First-principles data

1. NiAlNO in P4/nmm, (100) surface, 5.3 Å film: r2SCAN electronic density of states near the Fermi level (within about 0.2 eV) 0.162 states/eV per atom, degree of spin polarisation around E_F 85.97 %, maximum atom-resolved spin moment 0.732 μB
2. tetragonal P2PrRu2 in I4/mmm: HSE06 electronic density of states near the Fermi level (within about 0.2 eV) 0.298 states/eV per atom, degree of spin polarisation around E_F 3.90 %, maximum atom-resolved spin moment 2.000 μB
3. In3Ti4, film, in (0001) orientation,, t_film ≈ 12 Å, surface ∥ parent {0001}_hex, Zn replacing the outermost In: PBEsol electronic density of states near the Fermi level (within about 0.2 eV) 1.145 states/eV per atom
4. tetragonal Hf5NbRh4 in P4/mmm: r2SCAN electronic density of states near the Fermi level (within about 0.2 eV) 0.732 states/eV per atom